Mo3VS5Se3 in Pm, neutral V-on-Se antisite (site 2 of 3), 24-atom cell
functional: r2SCAN+D3(BJ)
remark: doubtful
average outward displacement of the defect's nearest neighbors: 0.206 angstrom
maximum host-atom displacement Δr_max: 0.707 angstrom

Sr3RhN3 in P6_3/m, point defect V_Rh^{0}, 28 atoms per supercell
functional: r2SCAN meta-GGA
average outward displacement of the defect's nearest neighbors: 0.427 angstrom
maximum host-atom displacement Δr_max: 0.427 angstrom

Pb2CdSeTe2 in P-3m1, point defect Te_Pb^{0}, 24 atoms per supercell
functional: HSE06 hybrid DFT
average outward displacement of the defect's nearest neighbors: -0.004 angstrom
maximum host-atom displacement Δr_max: 0.449 angstrom

TaV2Mn3 in P4/mmm, neutral V-on-Mn antisite (next to 6 Mn and 8 V), 24-atom cell
functional: r2SCAN meta-GGA
average outward displacement of the defect's nearest neighbors: 0.013 angstrom
maximum host-atom displacement Δr_max: 0.019 angstrom